{"compound": "orthorhombic AgBr2Cs", "space_group": "Cmcm", "system": "hole carriers", "method": "HSE06 + SOC", "Seebeck coefficient at room temperature and a carrier concentration of 1e+18 cm⁻³ [uV/K]": 660, "Seebeck coefficient at room temperature and a carrier concentration of 1e+19 cm⁻³ [uV/K]": 462, "Seebeck coefficient at room temperature and a carrier concentration of 1e+20 cm⁻³ [uV/K]": 263, "Seebeck coefficient at room temperature and a carrier concentration of 1e+21 cm⁻³ [uV/K]": 76}
{"compound": "hexagonal InPdY", "space_group": "P-62m", "method": "r²SCAN", "average on-site force constant of Y [N/m]": 83, "average on-site force constant of Pd [N/m]": 80, "average on-site force constant of In [N/m]": 96}
{"compound": "Ba2Cu3F12", "space_group": "P-1", "method": "PBEsol+U", "strongest IR peak position [cm^-1]": 485, "integrated intensity of the strongest infrared absorption band [km/mol]": 436, "combined IR intensity of all vibrational modes [km/mol]": 3270, "largest ω_LO among the polar modes [cm^-1]": 542}
{"compound": "Mg2PdO4", "space_group": "Imma", "system": "holes", "method": "HSE06 + SOC", "Seebeck coefficient at 600 K and a carrier concentration of 1e+18 cm⁻³ [uV/K]": 745, "Seebeck coefficient at 600 K and a carrier concentration of 1e+19 cm⁻³ [uV/K]": 547, "Seebeck coefficient at 600 K and a carrier concentration of 1e+20 cm⁻³ [uV/K]": 350, "Seebeck coefficient at 600 K and a carrier concentration of 1e+21 cm⁻³ [uV/K]": 164}